## sapphire (Al2O3), Cl atom occupying an O lattice site, q = +1, w/o free-carrier scattering, directional avg.
r²SCAN + T-matrix and Boltzmann transport results
remark: this method missed its lab check on dopants that give free carriers; the defect's scattering is probably a little low
defect concentration giving ΔκL/κL,0 = −10% at 300 K: 6.4e+19 cm^-3

## 4H-SiC, interstitial Mo atom, 4H, charge q = 0, isotropic average
r²SCAN + T-matrix and Boltzmann transport results
remark: this method missed its lab check
defect concentration giving ΔκL/κL,0 = −10% at 300 K: 2.4e+18 cm^-3
defect concentration giving ΔκL/κL,0 = −50% at 300 K: 3.6e+19 cm^-3

## β-Si3N4, P atom occupying a Si lattice site, q = +1, w/o free-carrier scattering, directional avg.
HSE06 (partly with r²SCAN force constants) + T-matrix and Boltzmann transport results
remark: the same calculation in r2SCAN missed its lab check on dopants that give free carriers; the defect's scattering is probably a little low; this method makes the pure crystal's conductivity far too high; a defect's relative effect may be much too large
defect concentration giving ΔκL/κL,0 = −10% at 300 K: 1.2e+20 cm^-3

## GaInZnO4 (R3m), W atom occupying an In lattice site, ordered cell, q = +3, no phonon-electron scattering, isotropic average
HSE06 (partly with r²SCAN force constants) + T-matrix and Boltzmann transport results
remark: the same calculation in r2SCAN missed its lab check on dopants that give free carriers; the defect's scattering is probably a little low; the change in the bonds probably reaches beyond the atoms calculated; the real, disordered material conducts heat much less well
defect concentration giving ΔκL/κL,0 = −10% at 300 K: 1.1e+19 cm^-3
defect concentration giving ΔκL/κL,0 = −50% at 300 K: 2.2e+20 cm^-3

## wurtzite AlN, Cl atom occupying a N lattice site, q = +2, w/o free-carrier scattering, directional avg.
HSE06 (partly with r²SCAN force constants) + T-matrix and Boltzmann transport results
remark: the same calculation in r2SCAN missed its lab check on dopants that give free carriers; the defect's scattering is probably a little low
defect concentration giving ΔκL/κL,0 = −10% at 300 K: 5.6e+18 cm^-3
defect concentration giving ΔκL/κL,0 = −50% at 300 K: 9.5e+19 cm^-3

## β-Ga2O3 (C2/m), Si atom occupying a Ga lattice site, Ga lattice site with tetrahedral coordination, defect charge +1, mean over crystal directions, ignoring scattering by mobile carriers
PBEsol (partly with r²SCAN force constants) + T-matrix and Boltzmann transport results
remark: the same calculation in r2SCAN missed its lab check on dopants that give free carriers; the defect's scattering is probably a little low
defect concentration giving ΔκL/κL,0 = −10% at 300 K: 1e+20 cm^-3

## zinc-blende BAs, Mo atom occupying a B lattice site, defects of charge -1, ignoring scattering from mobile carriers
HSE06 (partly with r²SCAN force constants) + T-matrix and Boltzmann transport results
remark: the same calculation in r2SCAN missed its lab check on dopants that give free carriers; from a small supercell, whose images affect the defect strongly
defect concentration giving ΔκL/κL,0 = −10% at 300 K: 3.5e+17 cm^-3
defect concentration giving ΔκL/κL,0 = −50% at 300 K: 3.9e+18 cm^-3

## zinc-blende GeSi, Er atom occupying a Si lattice site, ordered model, q = -1, Er relaxed off-site, without phonon–carrier scattering
r²SCAN + T-matrix and Boltzmann transport results
remark: this method missed its lab check on dopants that give free carriers; the real, disordered material conducts heat much less well; rough, as an atom is too loosely held to be harmonic
defect concentration giving ΔκL/κL,0 = −10% at 300 K: 7.6e+17 cm^-3
defect concentration giving ΔκL/κL,0 = −50% at 300 K: 1.2e+19 cm^-3

## C (Fd-3m), F on a lattice site, charge-neutral, 1 unpaired spin
HSE06 (partly with r²SCAN force constants) + T-matrix and Boltzmann transport results
remark: the same calculation in r2SCAN missed its lab check; leaves out scattering by the defect's spin or reorientation; from a small supercell, whose images affect the defect strongly
defect concentration giving ΔκL/κL,0 = −10% at 300 K: 1.6e+18 cm^-3
defect concentration giving ΔκL/κL,0 = −50% at 300 K: 2.3e+19 cm^-3

## c-Si, interstitial Cr atom, +1 charge state with 5 unpaired e⁻, excluding scattering by free carriers
HSE06 (partly with r²SCAN force constants) + T-matrix and Boltzmann transport results
remark: the same calculation in r2SCAN missed its lab check on dopants that give free carriers; leaves out scattering by the defect's spin or reorientation
defect concentration giving ΔκL/κL,0 = −10% at 300 K: 6e+18 cm^-3
defect concentration giving ΔκL/κL,0 = −50% at 300 K: 1.2e+20 cm^-3

## cubic In2O3, Cu atom occupying an In lattice site, In site with S6 symmetry, neutral charge state, 2 unpaired electrons
HSE06 (partly with r²SCAN force constants) + T-matrix and Boltzmann transport results
remark: the same calculation in r2SCAN missed its lab check; leaves out scattering by the defect's spin or reorientation
defect concentration giving ΔκL/κL,0 = −10% at 300 K: 3.3e+20 cm^-3

## wurtzite GaN, Fe atom occupying a Ga lattice site, charge state +1, 4 unpaired electrons, free-carrier scattering neglected, directionally averaged
HSE06 (partly with r²SCAN force constants) + T-matrix and Boltzmann transport results
remark: the same calculation in r2SCAN missed its lab check on dopants that give free carriers; the defect's scattering is probably a little low; leaves out scattering by the defect's spin or reorientation; from a small supercell, whose images affect the defect strongly
defect concentration giving ΔκL/κL,0 = −10% at 300 K: 1.6e+19 cm^-3
defect concentration giving ΔκL/κL,0 = −50% at 300 K: 2.1e+20 cm^-3

## zinc-blende AlAs (F-43m), Fe atom occupying an Al lattice site, neutral defect with 5 unpaired electrons
HSE06 (partly with r²SCAN force constants) + T-matrix and Boltzmann transport results
remark: the same calculation in r2SCAN missed its lab check; leaves out scattering by the defect's spin or reorientation
defect concentration giving ΔκL/κL,0 = −10% at 300 K: 8.1e+18 cm^-3
defect concentration giving ΔκL/κL,0 = −50% at 300 K: 1.1e+20 cm^-3

## c-BP, interstitial Cu atom, defects of charge +1, ignoring scattering from mobile carriers
PBEsol (partly with r²SCAN force constants) + T-matrix and Boltzmann transport results
remark: the same calculation in r2SCAN missed its lab check on dopants that give free carriers
defect concentration giving ΔκL/κL,0 = −10% at 300 K: 1.4e+18 cm^-3
defect concentration giving ΔκL/κL,0 = −50% at 300 K: 4.3e+19 cm^-3

## wurtzite BeO (P63mc), P on O's site, neutral, 1 unpaired electron, averaged over directions
PBEsol (partly with r²SCAN force constants) + T-matrix and Boltzmann transport results
remark: the same calculation in r2SCAN missed its lab check; leaves out scattering by the defect's spin or reorientation; the change in the bonds probably reaches beyond the atoms calculated; from a small supercell, whose images affect the defect strongly; rough, as an atom is too loosely held to be harmonic
defect concentration giving ΔκL/κL,0 = −10% at 300 K: 4e+18 cm^-3
defect concentration giving ΔκL/κL,0 = −50% at 300 K: 4.6e+19 cm^-3

## BN (F-43m), interstitial O, neutral
HSE06 (partly with r²SCAN force constants) + T-matrix and Boltzmann transport results
remark: the same calculation in r2SCAN missed its lab check; from a small supercell, whose images affect the defect strongly
defect concentration giving ΔκL/κL,0 = −10% at 300 K: 6.4e+18 cm^-3
defect concentration giving ΔκL/κL,0 = −50% at 300 K: 1e+20 cm^-3